Simulation summary

According to PET-OMat-S (machine-learned potential), a neutral vanadium-on-tantalum antisite defect in Ta$_2$VOs (space group Fm-3m) (32-atom cell, from the pure elements) has an E$_f$ of 0.27 eV.
At the DFT-PBEsol level, MnFe2Si (space group Fm-3m) shows a density of states within about 0.2 eV of the Fermi energy of 1.002 states/eV per atom, a Fermi velocity averaged over the Fermi surface of 1.349 10⁵ m/s, a degree of spin polarisation around E$_F$ of 97.77 % and a largest local spin magnetic moment μ$_{spin}$ of 2.374 μB.
At the DFT-PBE level, CdZnO2 (space group Cmmm) shows a G$_{VRH}$ of 23.34 GPa and a Young's modulus (Voigt–Reuss–Hill average) of 64.99 GPa.
At the SevenNet-0 (machine-learned potential) level, the (110) ScVGe$_4$ surface (space group F222) (4.3 Å film) shows a surface formation energy of 0.78 J/m².
At the DFT-PBEsol level, the neutral point defect v$_{C}$ (4-fold site) in Ga$_4$C (space group R-3m) (30-atom cell, Ga-rich) (remark: doubtful: it includes the strain energy of another functional's geometry) shows an E$_f$ of 2.12 eV.
According to PBE+D3(BJ), a sheet of HfSnSe2Te2 (space group Pm) (2 layers) (remark: doubtful) has a density of states within about 0.2 eV of the Fermi energy of 0.240 states/eV per atom.
At the DFT-PBEsol level, ordered In$_{0.5}$Ga$_{0.5}$P$_{0.25}$As$_{0.75}$ (space group Pmm2) shows a V/N of 24.6 Å3/atom.
At the WC level, Ti$_3$NbCN$_3$ (space group Cm) (remark: doubtful: it includes the strain energy of another functional's geometry) shows a formation energy of -1.74 eV/atom.